ωB97X-D3(BJ) run on transition state of the gas-phase reaction Hf(MeCp)2(CH3)2 + SiH3NHSiH3 → Hf(N(SiH3)2)(MeCp)(CH3)2 + MeCpH, singlet path; second reactant: a molecular model of an imide bridge; surface modeled: silicon nitride; MeCpH: 1-methylcyclopentadiene finished: Hf-C distance (breaking bond) = 2.67 Å, Hf-C Mayer bond order (breaking bond) = 0.65, H-N distance (breaking bond) = 1.40 Å, H-N Mayer bond order (breaking bond) = 0.27, Hf-N distance (forming bond) = 2.21 Å, Hf-N Mayer bond order (forming bond) = 0.58
ωB97X-D3(BJ) run on product complex of the gas-phase reaction Hf(CH3)2Cp2 + Si(NH2)4 → Hf(NHSi(NH2)3)(CH3)2Cp + CpH, singlet; second reactant: a molecular model of an amino group; surface modeled: silicon nitride finished: Hf-C distance (bond that the reaction breaks) = 4.26 Å, Hf-C Mayer bond order (bond that the reaction breaks) = 0.00, H-N distance (bond that the reaction breaks) = 2.95 Å, H-N Mayer bond order (bond that the reaction breaks) = 0.00, Hf-N distance (bond that the reaction forms) = 2.09 Å, Hf-N Mayer bond order (bond that the reaction forms) = 0.94
ωB97X-D3(BJ) run on gas-phase reaction Hf(CH3O)(MeCp)2(CH3) + cyclo[NHSiH2NHSiH2] → Hf(cyclo[NSiH2NHSiH2])(CH3O)(MeCp)(CH3) + MeCpH, second reactant: a molecular model of a silazane ring of two Si; surface modeled: silicon nitride; MeCpH: 1-methylcyclopentadiene finished: Hf-C distance (reacting bond in the first reactant) = 2.50 Å, Hf-C Mayer bond order (reacting bond in the first reactant) = 1.63, Hirshfeld charge on the Hf in the first reactant = 0.56 e
ωB97X-D3(BJ) run on transition state of the gas-phase reaction Hf(CH3)2Cp2 + Si(O)(OSiH3)2 → Hf(OSi(OSiH3)2(cyclo[CHCHCHCHCH]))(CH3)2Cp, singlet path; second reactant: a molecular model of a silanone, which is an Si=O; surface modeled: silica finished: Hf-C distance (breaking bond) = 2.56 Å, Hf-C Mayer bond order (breaking bond) = 1.40, Hf-O distance (forming bond) = 2.68 Å, Hf-O Mayer bond order (forming bond) = 0.21, Si-C distance (forming bond) = 2.78 Å, Si-C Mayer bond order (forming bond) = 0.11
PBE0-D3(BJ) run on gaseous HfEt3 finished: Hf-C distance (centre to ligand) = 2.184 Å, intrinsic atomic orbital charge on the central Hf = 1.11 e, Bader charge on the central Hf = 1.71 e
ωB97X-D3(BJ) run on transition state of the gas-phase reaction HfCpCl3 + Si(OH)(CH3)(OSiH3)2 → Hf(OSi(CH3)(OSiH3)2)Cl3 + CpH, singlet path; second reactant: a molecular model of a silanol beside a methyl; surface modeled: a low-k organosilicate (remark: another of the model's groups binds in the highest saddle, which may lie too low) finished: Hf-C distance (breaking bond) = 2.53 Å, Hf-C Mayer bond order (breaking bond) = 0.75, H-O distance (breaking bond) = 1.25 Å, H-O Mayer bond order (breaking bond) = 0.35, Hf-O distance (forming bond) = 2.08 Å, Hf-O Mayer bond order (forming bond) = 0.68
ωB97X-D3(BJ) run on gas-phase reaction HfCl4 + Si(CH3)(OSiH3)3 → Hf(CH3)Cl3 + SiCl(OSiH3)3, second reactant: a molecular model of a methyl; surface modeled: a low-k organosilicate finished: Hf-C distance (new bond in the first product) = 2.17 Å, Hf-C Mayer bond order (new bond in the first product) = 1.10, Hirshfeld charge on the Hf in the first product = 0.68 e, Si-Cl distance (new bond in the second product) = 2.06 Å, Si-Cl Mayer bond order (new bond in the second product) = 1.12, Hirshfeld charge on the Si at the reaction site in the second product = 0.57 e
ωB97X-D3(BJ) run on transition state of the gas-phase reaction Hf(CH3O)(MeCp)2(CH3) + C6H5OH → Hf(OC6H5)(CH3O)(MeCp)(CH3) + MeCpH, singlet path; second reactant: a molecular model of a phenolic hydroxyl; surface modeled: an oxidised carbon mask, or a resist; MeCpH: 1-methylcyclopentadiene finished: Hf-C distance (breaking bond) = 2.70 Å, Hf-C Mayer bond order (breaking bond) = 0.54, H-O distance (breaking bond) = 1.21 Å, H-O Mayer bond order (breaking bond) = 0.42, Hf-O distance (forming bond) = 2.15 Å, Hf-O Mayer bond order (forming bond) = 0.50
ωB97X-D3(BJ) run on the transition state of the gas-phase reaction Hf(CH3O)(MeCp)2(CH3) + cyclo[NHSiH2NHSiH2] → Hf(cyclo[NSiH2NHSiH2])(CH3O)(MeCp)2 + CH4, singlet path; second reactant: a molecular model of a silazane ring of two Si; surface modeled: silicon nitride finished: Hf-C distance (breaking bond) = 2.62 Å, Hf-C Mayer bond order (breaking bond) = 0.66, H-N distance (breaking bond) = 1.20 Å, H-N Mayer bond order (breaking bond) = 0.40, Hf-N distance (forming bond) = 2.28 Å, Hf-N Mayer bond order (forming bond) = 0.50
ωB97X-D3(BJ) run on gaseous Hf(tBu)Cl3⁺, doublet, cation of: (tert-butyl)trichlorohafnium finished: Hf-C distance (center to ligand) = 2.368 Å, shortest Hf-Cl distance (center to ligand) = 2.285 Å, longest Hf-Cl distance (center to ligand) = 2.296 Å, smallest C-Hf-Cl angle = 103 degrees, largest C-Hf-Cl angle = 118 degrees, smallest Cl-Hf-Cl angle = 109 degrees
PBE0-D3(BJ) run on gaseous HfMe(OMe)3 finished: Hf-C distance (centre to ligand) = 2.221 Å, Hf-O distance (centre to ligand) = 1.910 Å, intrinsic atomic orbital charge on the central Hf = 1.54 e, Bader charge on the central Hf = 2.57 e
ωB97X-D3(BJ) run on the reactant complex of the gas-phase reaction HfCpCl3 + Si(OCH3)(OSiH3)3 → Hf(OSi(OSiH3)3)Cl3 + cyclo[CH(CH3)CHCHCHCH], singlet; second reactant: a molecular model of a methoxy group; surface modeled: silica finished: Hf-C distance (bond that the reaction breaks) = 2.48 Å, Hf-C Mayer bond order (bond that the reaction breaks) = 1.91, C-O distance (bond that the reaction breaks) = 1.44 Å, C-O Mayer bond order (bond that the reaction breaks) = 0.83, Hf-O distance (bond that the reaction forms) = 2.34 Å, Hf-O Mayer bond order (bond that the reaction forms) = 0.27
ωB97X-D3(BJ) run on transition state of the gas-phase reaction Hf(MeCp)2(CH3)2 + HOSiH2OSiH2OH → Hf(OSiH2OSiH2OH)(MeCp)2(CH3) + CH4, singlet path; second reactant: a molecular model of a pair of neighbouring silanols; surface modeled: silica finished: Hf-C distance (breaking bond) = 2.52 Å, Hf-C Mayer bond order (breaking bond) = 0.74, H-O distance (breaking bond) = 1.06 Å, H-O Mayer bond order (breaking bond) = 0.58, Hf-O distance (forming bond) = 2.30 Å, Hf-O Mayer bond order (forming bond) = 0.40